Q: What does r2SCAN give for FeRh2 [P-3m1]?
A: The colour CIELAB (L*) is 88, the colour CIELAB (a*) is 1, the colour CIELAB (b*) is -1 and the colour CIELAB (C*) is 1.